{"formula": "the gas-phase reaction AlMe2(tBu) → AlHMe2 + Me2C=CH2", "xc": "ωB97M(2)//PBE0-D3(BJ)", "remark": "the same calculation in ωB97M-V missed its lab check", "activation enthalpy at 298 K (one step) [kJ/mol]": 132.0}
{"formula": "outward O diffusion at Al(111)", "case": "areal density 2.0 O atoms/nm², from the strongest binding site no more than 2.15 Å below the surface to the strongest one on it", "xc": "rev-vdW-DF2 + harmonic transition-state theory", "log10 of the rate constant in s⁻¹ (200 °C)": 2.3, "log10 of the rate constant in s⁻¹ (300 °C)": 4.2, "log10 of the rate constant in s⁻¹ (400 °C)": 5.5}
{"formula": "bare W(110)", "case": "reaction C5H14NSi* + H2O → SiMe3(NMe2) + OH* at a full inhibitor layer of (dimethylamino)trimethylsilane (bound by SiMe3(NMe2) → SiC5H14N* + ½ H2; 2.0 per nm²), 1.48 nm² cell", "xc": "RPBE//r2SCAN+rVV10", "remark": "r2SCAN+rVV10 missed its lab check on layers' densities and losses", "activation barrier (from the adsorbed state) [eV]": 0.51, "transition-state energy (relative to the separated reactants) [eV]": 0.87, "reaction energy (from the separated reactants to the adsorbed products) [eV]": -0.27, "reaction energy (from the separated reactants to the separated products) [eV]": -1.22, "reaction energy (from the separated reactants to the separated products, with the surface annealed) [eV]": -1.47, "desorption energy of the gaseous product [eV]": -0.95}
{"formula": "unsupported 8-cation-layer HfO2 (111) slab cleaved from the monoclinic P21/c phase", "case": "H2O coverage of 4 per 49 Å² on each side", "xc": "r2SCAN on r2SCAN+rVV10 geometries", "remark": "the same calculation in r2SCAN+rVV10 missed its lab check", "surface energy (mean of both faces, relative to the crystal and free H2O at 0 K) [J/m2]": -0.2, "energy change from the bare film (per H2O taken up, negative if favorable) [eV]": -1.272}
{"formula": "Cu2Al3", "sg": "P-3m1", "case": "r2SCAN structure", "xc": "LAK + Boltzmann transport with a constant mean free path", "remark": "the same calculation in r2SCAN missed its lab check", "apparent carrier density from the size of the mean Hall coefficient at 295 K [×10²² cm⁻³]": 2.17, "Hall mobility at 295 K per nm of mean free path [cm²/(V s)]": 2.05}
{"formula": "the reaction cyclo[CCCHCHCH]* → CHCHCHCC* on Si-terminated CoSi2(111)", "xc": "r2SCAN+rVV10//rev-vdW-DF2", "remark": "not checked against measurements", "reaction energy (each species adsorbed separately) [eV]": 0.57}
{"formula": "NiSi", "sg": "Pnma", "case": "P trapped at a vacancy of Ni, P with 5 Ni and 3 Si neighbors, one Si leaving its site to form the antisite Si_Ni", "xc": "r²SCAN", "Bader charge of P [e]": -0.62, "Bader volume of P [Å³]": 14.8}
{"formula": "organosilicate glass (SiCOH) with two methyl groups to three Si (modelled as Si27C18O45H54)", "case": "reaction Si-O + HCl → Si-Cl + H-O of one molecule with one Si-O bond, at one 1.63 Å bond picked for a low transition state, with the attacked Si bonded to 3 O and 1 C, and the leaving O to 2 Si at an angle of 140° to the bond", "xc": "PBE0-D3(BJ) on r2SCAN+rVV10 geometries", "remark": "the glass is a bond-switching model", "calculated gap of the cell at Γ (before the molecule comes) [eV]": 7.88, "calculated gap of the cell at Γ (with the molecule beside it, before it reacts) [eV]": 7.98, "calculated gap of the cell at Γ (at the transition state) [eV]": 7.41, "calculated gap of the cell at Γ (in the product) [eV]": 7.90}
{"formula": "β-Si3N4", "sg": "P63/m", "case": "Tc on Si's site, in its lowest form at each charge", "xc": "r²SCAN", "remark": "the supercell may bias an open shell's anisotropy; not checked against measurements", "lowest principal value of the elastic dipole (positive if it expands the crystal) (charge +1, Fermi level at the valence band top) [eV]": 5.8, "middle principal value of the elastic dipole (positive if it expands the crystal) (charge +1, Fermi level at the valence band top) [eV]": 13.5, "highest principal value of the elastic dipole (positive if it expands the crystal) (charge +1, Fermi level at the valence band top) [eV]": 14.1}
{"formula": "interstitial H near the interface of SiO2 on Si(110)", "case": "5.2 Å into the amorphous SiO2 from interface 2, bonded to 1 O at charge +1, bonded to 1 Si at charge -1", "xc": "r²SCAN", "remark": "one site in one model; one charge is only metastable; the same calculation in HSE06 missed its lab check", "transition level above valence band of Si (+1/-1) [eV]": 0.81}
{"formula": "Sb-doped 3C-SiC (F-43m) with 3.12% of the Si sites substituted (1.5×10²¹ cm⁻³)", "case": "neutral impurities periodically arranged on sites of -43m symmetry, cell dimensions from r2SCAN for the undoped crystal", "xc": "r²SCAN", "remark": "not checked against measurements", "mean nearest-neighbor distance of Sb [Å]": 2.060, "displacement of Sb from the lattice site [Å]": 0.00, "mean nearest-neighbor distance of the replaced atom in the undoped host [Å]": 1.887}
{"formula": "gas-phase dissociation HfI(NMe2)2 → HfI(NMe2) + NMe2", "xc": "PBE0-D3(BJ)//ωB97X-D3(BJ)", "remark": "not checked against measurements", "bond dissociation energy at 0 K [eV]": 3.98}
{"formula": "InGaZnO4 in a low-density amorphous state at 5.24 g/cm³", "case": "O atom (bonded to 3 In and 1 Zn; 3.44 Å from the defect) at an O vacancy (charge +2; the missing O was bonded to 1 In, 1 Ga and 1 Zn; nearest metals In at 2.2 Å, Zn at 2.2 Å, Ga at 2.8 Å, Zn at 3.1 Å and In at 3.5 Å)", "xc": "HSE06 on r2SCAN geometries", "remark": "such values missed their lab check; a learned potential made the glass; includes a lasting rearrangement of the glass", "quadrupole coupling C_Q of ¹⁷O [MHz]": 3.94}
{"formula": "bare (001) surface of C54-TiSi2", "case": "C atom (in C4F3; bonded to F and C, and to Si and Ti of the surface) of reacted hexafluorobutadiene (split into C4F3 (on Si and Ti) and 3 × F (on Ti)), θ = 0.64 nm⁻²", "xc": "PBEsol ΔSCF on r2SCAN+rVV10 geometries", "remark": "its lab check passed, but had no case like this; the thin slab distorts; the surface is metastable, as it has a lower form; other products may be lower", "core-level C 1s binding energy (from the Fermi level, calibrated to one measured line) [eV]": 285.40}
{"formula": "*CHNH → *HCN + *H on TaSi2(10-12) (Si-terminated)", "xc": "r2SCAN+rVV10//rev-vdW-DF2", "remark": "the same calculation in rev-vdW-DF2 missed its lab check; the surface itself rearranges", "activation barrier from the adsorbed reactant [eV]": 1.16}
{"formula": "4H-SiC", "case": "Mg_Si defect, 4H, Si(k) site, q = -2, defect concentration 1×10²⁰ cm⁻³, free-carrier scattering neglected", "xc": "HSE06 (partly with r2SCAN force constants) + T-matrix and Boltzmann transport", "remark": "the same calculation in r2SCAN missed its lab check on dopants that give free carriers; the defect's scattering is probably a little low", "lattice thermal conductivity at 300 K (perpendicular to c) [W/(m K)]": 336, "lattice thermal conductivity at 300 K (along c) [W/(m K)]": 286}
{"formula": "gas-phase reaction Si(iPr)(NMe2)3 → SiH(NMe2)3 + propene", "xc": "ωB97M(2)//PBE0-D3(BJ)", "remark": "not checked against measurements", "activation enthalpy at 298 K (one step) [kJ/mol]": 359.1}
{"formula": "bare (0001)-oriented ruthenium surface", "case": "Co atom (bonded to 7 C, and to 2 Ru of the surface) of intact adsorbed CoCp(CO)2, θ = 0.99 nm⁻²", "xc": "r2SCAN+rVV10", "remark": "at best metastable, as a reacted form is lower", "shortest bond length Co-C [Å]": 1.89, "longest bond length Co-C [Å]": 2.09, "bond length Co-Ru (to the surface) [Å]": 2.62, "height above the adsorbate-free surface's top heavy atom [Å]": 2.2}
{"formula": "the gas-phase ion-pair formation e⁻ + MnBr(CO)2 → MnBr(CO)⁻ + CO⁺ + e⁻", "xc": "ωB97M-V//ωB97X-D3(BJ)", "remark": "not checked against measurements; spin-contaminated", "thermochemical threshold energy at 0 K [eV]": 13.69}
{"formula": "c-Si", "case": "Hf_i defect, total magnetic moment 2 μB for q = +2 and 3 μB for q = +1", "xc": "HSE06", "remark": "the spin is unsure", "transition level above valence band (+2/+1) [eV]": 0.34, "transition level below conduction band (+2/+1) [eV]": 0.80, "experiment": "Si (Fd-3m): defect level above the valence band 0.32 eV (single crystal, for Hf, double donor, interstitial, DLTS)"}
{"formula": "gaseous SiF2ClBr", "case": "name: bromochlorodifluorosilane", "xc": "r2SCAN-D4//ωB97X-D3(BJ)", "remark": "not checked against measurements", "adiabatic electron affinity [eV]": 0.87, "anion vertical detachment energy [eV]": 2.89}
{"formula": "elementary step Al(CH3)3F* → Al(CH3)2F* + CH3* on IrAl(110) with mixed Al/Ir termination", "xc": "rev-vdW-DF2", "remark": "this method puts whole depositions too far uphill", "reaction energy (each species adsorbed separately) [eV]": -0.51}
{"formula": "gas-phase reaction Al(dmap)Cl2 → Al(CH3N(CH2)CH3)Cl2 + CH3CHO", "case": "dmap: 1-dimethylamino-2-propoxide", "xc": "r2SCAN+rVV10//PBE0-D3(BJ)", "remark": "the same calculation in ωB97M-V missed its lab check on main-group barriers; the saddle lies below the separated products", "activation enthalpy at 298 K (one step) [kJ/mol]": 247.0}
{"formula": "[Sn(NH2OH)(H2O)4]²⁺ in aqueous solution", "case": "square pyramidal, singlet, ligand bound by 1 O on N, protonated at amine N; ligand, in any protonation state: hydroxylamine", "xc": "ωB97M-V/SMD//B3LYP-D4 with 12 explicit outer waters", "total intrinsic atomic orbital charge on the outer waters [e]": 0.43}
{"formula": "amorphous In-Zn oxide (In:Zn = 1:1)", "case": "In atom (with a share of the trapped electrons; neighbours O at 2.11, 2.14, 2.26 and 2.46 Å; nearest metal In at 2.83 Å; 1.69 Å from the defect) at an O vacancy holding one H (charge -1; as H on metal; the missing O was bonded to 3 In and 1 Zn; nearest metals In at 1.7 Å, In at 2.3 Å, In at 2.5 Å, In at 2.5 Å and Zn at 3.5 Å)", "xc": "LAK ΔSCF on r2SCAN geometries", "remark": "not checked against measurements; a learned potential made the glass; it may ionize in a larger cell; metals trap two of the electrons, and in HSE06 such forms are almost never as stable as charge +1; without the cell's charged background, about 0.2 eV higher per unit of positive charge", "core-level In 3d binding-energy shift (relative to its element's mean in the defect-free film) [eV]": -0.65}
{"formula": "SiOCN (amorphous, 11 at% H, model formula Si40O40N18C10H14)", "case": "reaction Si-N + H2O → Si-OH + H-N of one molecule with one Si-N bond, attack on Si with 2 O, 1 N and 1 C ligands, at one bond of length 1.73 Å selected for a low TS, leaving N bridging 3 Si at 107° and 135° relative to the bond", "xc": "r2SCAN on r2SCAN+rVV10 geometries", "remark": "barely checked against measurements; the glass is a bond-switching model; probably about 0.2 eV too low, to judge by coupled cluster on molecules; the attacked bond doesn't fully break", "transition-state energy (relative to the free gas and the empty glass) [eV]": 0.61, "activation barrier (from the molecule's lowest state beside the bond) [eV]": 0.95}
{"formula": "parallel bilayer of PtS2 with its upper layer shifted 7/12 of the cell's long diagonal from AbC CaB stacking", "case": "sites lettered from the bottom, anions in capitals, AbC AbC is at 1/3", "xc": "r2SCAN+rVV10", "remark": "not checked against measurements", "energy relative to AbC AbC stacking [meV per unit cell]": 28.16, "interlayer spacing between the facing atomic planes [Å]": 3.103}
{"formula": "La_Hf–V_O complex at the 180° (100) domain wall in orthorhombic Pca2_1 Hf0.5Zr0.5O2", "case": "tetragonal pattern inverted, polar layers in registry, alternating-layer cation order along c, q = +1, defect sites (0, 0, 0) and (0.25, -0.25, 0.25) in the nonpolar reference cell, 3-coordinate O site, 1 complex per 51 Å² of DW", "xc": "r2SCAN on r2SCAN+rVV10 geometries", "remark": "not checked against measurements; the defect changes its form as the wall passes; the defect's form is only metastable; uncorrected for its images' field, which can attract the wall", "size of its energy difference between the two domains [eV]": 0.009}
{"formula": "phosphorus-doped oxide (PSG) with 1 P per 8 Si (Si32P4O74 cell)", "case": "one HCl molecule, diffusion bottleneck of a single cell, in an Si8O8 ring, centered 2.17 Å from the closest atom of the guest-free glass, closest contact d(H–O) = 2.29 Å", "xc": "transition-state theory on r2SCAN+rVV10", "remark": "not checked against measurements; the glass is a bond-switching model; for the intact gas, which may also react with the glass; uncertain by an order of magnitude or more; a real film may be far more permeable", "log10 of the permeability in mol/(m s Pa) (that cell's, dilute gas, 200 °C)": -27.5, "log10 of the permeability in mol/(m s Pa) (that cell's, dilute gas, 400 °C)": -23.9, "log10 of the permeability in mol/(m s Pa) (that cell's, dilute gas, 900 °C)": -20.1}
{"formula": "GaP(001) 2×2 surface under H coverage", "case": "neutral Al atom on Ga's site, one hydrogen atom per dimer, 1.18 nm² surface cell", "xc": "rev-vdW-DF2//r2SCAN+rVV10", "remark": "r2SCAN+rVV10 missed its lab check", "segregation energy from the tenth atomic layer to the second atomic layer (negative if favourable) [eV]": 0.05, "segregation energy from the tenth atomic layer to the fourth atomic layer (negative if favourable) [eV]": 0.00, "segregation energy from the tenth atomic layer to the sixth atomic layer (negative if favourable) [eV]": 0.00, "segregation energy from the tenth atomic layer to the eighth atomic layer (negative if favourable) [eV]": 0.00}
{"formula": "near-interfacial V_O in model 2 of an amorphous SiO2/InGaZnO4 bilayer, both layers amorphous", "case": "6.4 Å into the amorphous InGaZnO4 from interface 2, total charge 0, reaction: the O vacancy + H2 → 2 H on its cations", "xc": "r2SCAN+rVV10", "remark": "one path at one site in one model; not checked against measurements", "energy of the transition state relative to the neutral site alone and H2 in the gas [eV]": 1.56, "energy of the final state relative to the neutral site alone and H2 in the gas [eV]": 0.35}
{"formula": "tetragonal (P42/nmc) phase of ZrO2 doped with Sc on 6.25% of cation sites, with 1.56% of the O sites vacant for charge compensation", "case": "in-plane lattice fixed to the polar phase's (001) plane at -3% biaxial strain, most stable orientation of this phase, one Zr30Sc2O63 special quasirandom structure", "xc": "r2SCAN+rVV10", "mean Bader charge of Sc [e]": 2.12, "mean Bader charge of Zr [e]": 2.69, "mean Bader charge of O [e]": -1.35}